DFT (LDA) gives Ba4Rb3CsI12 (space group Pm) (remark: doubtful: it includes the strain energy of another functional's geometry) an energy relative to the composition-weighted average of CsBaI3 and RbBaI3 in their Pnma forms of 0.399 meV/atom. DFT (PBE) gives Ag3V (space group Pm-3m) (remark: without LO-TO splitting) a highest-frequency Γ mode without LO–TO splitting of 181 cm^-1. DFT (PBEsol) predicts that the (110) surface plane of Cu3Ni (space group Pmmm) (film thickness 8.2 Å) has a work function φ of 5.03 eV. SevenNet-l3i5 (machine-learned potential) gives Se (space group Pm-3m) a bulk modulus of 77 GPa. Measurements on Se (phase not stated) find a bulk modulus of 9.1 GPa (298 K, isothermal). DFT (PBE) gives Mn_{Zr} in WZrC (space group P3m1) (1 out of 9) an energy of substitution of 1.43 eV. DFT (PBEsol) predicts that MoAl (space group Cmmm) has a calculated energy band gap of 0.00 eV. DFT (PBEsol) gives the (11-20) surface plane of Ni2Co3Ru (space group P3m1) (film thickness 7.6 Å) a work function φ of 4.56 eV. RPBE gives the (010) surface plane of PdPtGeSi (space group P21/m) (film thickness 3.6 Å) (remark: doubtful: it includes the strain energy of another functional's geometry) a specific surface energy of 0.79 J/m2.